DFT (r2SCAN) run on LaIr2O6 in P-31m, (10-11)-oriented surface finished: surface energy σ = 1.1 J/m²
DFT (r2SCAN) run on TaVNi in Amm2, (211)-oriented surface, treated as non-magnetic finished: surface energy σ = 3.0 J/m²